Simulation summary

polar orthorhombic hafnium oxide (Pca2_1), defect pair of nitrogen at the oxygen position and nitrogen at the oxygen position, charge -1, spin 1/2, on the O site with 3 Hf at a mean 2.10 Å and the O site with 4 Hf at a mean 2.18 Å, about C1 symmetry, nucleus: Hf with 6 O at 2.04 to 2.27 Å and 1 N at 2.17 Å, 2.17 Å from the atom with the most spin / DD-PBE0 on HSE06 geometries (remark: this charge is never the stable one; the electron may be partly the host's own; the isotropic part lacks core polarization) / ¹⁷⁷Hf isotropic hyperfine parameter a_iso: -22.3 MHz / ¹⁷⁷Hf anisotropic hyperfine parameter b (A∥ = a + 2b): -0.43 MHz